DFT results

Q: What does DFT (r2SCAN) give for the Σ3 (110) twist grain boundary in diamond-cubic Si (remark: not checked against measurements)?
A: The W_sep (to plain, relaxed crystal faces) is 2.71 J/m2 and the single-crystal cleavage work parallel to the boundary planes is 3.44 J/m2.

Task: estimate the DFT (r2SCAN) result for the Σ67 (337)[1-10] symmetric tilt grain boundary in rock-salt TiC (remark: not checked against measurements).
Answer: W_sep (to plain, relaxed crystal faces) 6.23 J/m2 and single-crystal cleavage work parallel to the boundary planes 8.41 J/m2

Task: estimate the DFT (r2SCAN) result for the Σ39 (752)[-111] symmetric tilt grain boundary in CsCl-type RuAl (remark: not checked against measurements).
Answer: W_sep (to plain, relaxed crystal faces) 3.66 J/m2 and single-crystal cleavage work parallel to the boundary planes 5.33 J/m2

Q: What does DFT (r2SCAN) give for the (32-53) twin boundary in hcp Zr (remark: not checked against measurements; r2SCAN puts another bulk phase lower; a lower structure may exist; may depend on the cell's size)?
A: The W_sep (to plain, relaxed crystal faces) is 3.04 J/m2.

Q: What does DFT (r2SCAN) give for the Σ19 (532)[-111] symmetric tilt grain boundary in rock-salt MgO (remark: not checked against measurements)?
A: The W_sep (to plain, relaxed crystal faces) is 3.41 J/m2 and the single-crystal cleavage work parallel to the boundary planes is 6.09 J/m2.

Task: estimate the DFT (r2SCAN) result for the bcc Nb symmetric tilt GB (Σ = 33, boundary plane (554), rotation axis [1-10]) (remark: not checked against measurements).
Answer: W_sep (to plain, relaxed crystal faces) 3.79 J/m2 and single-crystal cleavage work parallel to the boundary planes 5.05 J/m2

Q: What does DFT (r2SCAN) give for a (10-11) twin in MoP (WC prototype) (remark: not checked against measurements)?
A: The W_sep (to plain, relaxed crystal faces) is 3.19 J/m2 and the single-crystal cleavage work parallel to the boundary planes is 4.15 J/m2.

Task: estimate the DFT (r2SCAN) result for the asymmetric Σ3 (11-1)/(-1-15) tilt boundary about [1-10] in rock-salt-structured TiN (remark: not checked against measurements; a lower structure may exist).
Answer: W_sep (to plain, relaxed crystal faces) 3.31 J/m2

Q: What does DFT (r2SCAN) give for the (-112) twin boundary in monoclinic ZrO2 (remark: not checked against measurements; a lower structure may exist; may depend on the cell's size)?
A: The W_sep (to plain, relaxed crystal faces) is 1.69 J/m2.

Q: What does DFT (r2SCAN) give for the Σ9 (111)/(-1-15)[1-10] asymmetric tilt grain boundary in diamond-cubic C (remark: not checked against measurements; the boundary was relaxed in a higher electronic state)?
A: The W_sep (to plain, relaxed crystal faces) is 8.85 J/m2.

Task: estimate the DFT (r2SCAN) result for the Σ49 (9-14)[11-2] symmetric tilt grain boundary in fcc Al (remark: not checked against measurements).
Answer: W_sep (to plain, relaxed crystal faces) 1.61 J/m2 and single-crystal cleavage work parallel to the boundary planes 2.32 J/m2

Task: estimate the DFT (r2SCAN) result for the Σ83 (992)[1-10] symmetric tilt grain boundary in bcc Ta (remark: not checked against measurements; may depend on the cell's size).
Answer: W_sep (to plain, relaxed crystal faces) 4.27 J/m2

Task: estimate the DFT (r2SCAN) result for the Σ59 (3 3 10)[1-10] symmetric tilt grain boundary in bcc W (remark: not checked against measurements).
Answer: W_sep (to plain, relaxed crystal faces) 5.24 J/m2 and single-crystal cleavage work parallel to the boundary planes 8.04 J/m2

Task: estimate the DFT (r2SCAN) result for the (11-20) twin boundary in WC-type TaN (remark: not checked against measurements).
Answer: W_sep (to plain, relaxed crystal faces) 5.83 J/m2 and single-crystal cleavage work parallel to the boundary planes 6.77 J/m2

Task: estimate the DFT (r2SCAN) result for the rutile SnO2 STGB with boundary plane (401) and tilt axis [010] (remark: not checked against measurements; a lower structure may exist).
Answer: W_sep (to plain, relaxed crystal faces) 1.95 J/m2

Q: What does DFT (r2SCAN) give for the (503) boundary between β-Sn grains tilted symmetrically about [010] (remark: not checked against measurements; r2SCAN puts another bulk phase lower; may depend on the cell's size; the boundary is a wide layer)?
A: The W_sep (to plain, relaxed crystal faces) is 0.69 J/m2.

Task: estimate the DFT (r2SCAN) result for the Σ13 (431)[-111] symmetric tilt grain boundary in fcc Ag (remark: not checked against measurements).
Answer: W_sep (to plain, relaxed crystal faces) 1.63 J/m2 and single-crystal cleavage work parallel to the boundary planes 2.17 J/m2

Q: What does DFT (r2SCAN) give for the Σ9 (110) twist grain boundary in fcc Cu (remark: not checked against measurements)?
A: The W_sep (to plain, relaxed crystal faces) is 2.64 J/m2 and the single-crystal cleavage work parallel to the boundary planes is 3.70 J/m2.

Q: What does DFT (r2SCAN) give for the Σ43 (335)[1-10] symmetric tilt grain boundary in diamond-cubic Ge (remark: not checked against measurements; may depend on the cell's size)?
A: The W_sep (to plain, relaxed crystal faces) is 2.03 J/m2.

Q: What does DFT (r2SCAN) give for the Σ19 (331) twin boundary in B20 CoSi (remark: not checked against measurements; r2SCAN probably overstates its magnetism; the boundary was relaxed in a higher electronic state)?
A: The W_sep (to plain, relaxed crystal faces) is 3.14 J/m2.

Q: What does DFT (r2SCAN) give for the (20-21)[1-210] symmetric tilt grain boundary in AlB2-type TiB2 (remark: not checked against measurements)?
A: The W_sep (to plain, relaxed crystal faces) is 5.60 J/m2 and the single-crystal cleavage work parallel to the boundary planes is 8.02 J/m2.

Task: estimate the DFT (r2SCAN) result for the Σ51 (117)[1-10] symmetric tilt grain boundary in rock-salt ZrN (remark: not checked against measurements).
Answer: W_sep (to plain, relaxed crystal faces) 1.53 J/m2 and single-crystal cleavage work parallel to the boundary planes 3.80 J/m2

Q: What does DFT (r2SCAN) give for the WC(10-15) twin GB (WC prototype) (remark: not checked against measurements; a lower structure may exist)?
A: The W_sep (to plain, relaxed crystal faces) is 6.75 J/m2.

Q: What does DFT (r2SCAN) give for the (11-24)[1-100] symmetric tilt grain boundary in hcp Hf (remark: not checked against measurements; a lower structure may exist; may depend on the cell's size; the boundary is a wide layer)?
A: The W_sep (to plain, relaxed crystal faces) is 3.78 J/m2.

Task: estimate the DFT (r2SCAN) result for the (31-42) twin boundary in hcp Re (remark: not checked against measurements; may depend on the cell's size).
Answer: W_sep (to plain, relaxed crystal faces) 5.49 J/m2

Task: estimate the DFT (r2SCAN) result for the (012) twin boundary in monoclinic HfO2 (remark: not checked against measurements; a lower structure may exist; may depend on the cell's size; the boundary is a wide layer).
Answer: W_sep (to plain, relaxed crystal faces) 2.16 J/m2

Q: What does DFT (r2SCAN) give for a Σ9 [1-10] (11 11 -1)//(-1-11) asymmetrical tilt boundary in FCC Rh (remark: not checked against measurements)?
A: The W_sep (to plain, relaxed crystal faces) is 3.58 J/m2 and the single-crystal cleavage work parallel to the boundary planes is 4.88 J/m2.

Q: What does DFT (r2SCAN) give for (11-26)[1-100] STGB in hcp Os (remark: not checked against measurements)?
A: The W_sep (to plain, relaxed crystal faces) is 5.66 J/m2 and the single-crystal cleavage work parallel to the boundary planes is 8.07 J/m2.

Task: estimate the DFT (r2SCAN) result for the Σ99 (771)/[1-10] symmetrical tilt grain boundary in face-centered cubic gold (remark: not checked against measurements; a lower structure may exist; may depend on the cell's size).
Answer: W_sep (to plain, relaxed crystal faces) 1.87 J/m2

Q: What does DFT (r2SCAN) give for the Σ9 (111)/(-1-15)[1-10] asymmetric tilt grain boundary in rock-salt TaC (remark: not checked against measurements)?
A: The W_sep (to plain, relaxed crystal faces) is 4.71 J/m2 and the single-crystal cleavage work parallel to the boundary planes is 6.76 J/m2.

Q: What does DFT (r2SCAN) give for Σ3 [1-10]((11 11 -1)/(115)) asymmetric tilt GB of fcc Ir (remark: not checked against measurements)?
A: The W_sep (to plain, relaxed crystal faces) is 5.13 J/m2 and the single-crystal cleavage work parallel to the boundary planes is 6.31 J/m2.

Task: estimate the DFT (r2SCAN) result for the Σ3 (110) twist grain boundary in rock-salt HfN (remark: not checked against measurements).
Answer: W_sep (to plain, relaxed crystal faces) 3.58 J/m2 and single-crystal cleavage work parallel to the boundary planes 5.37 J/m2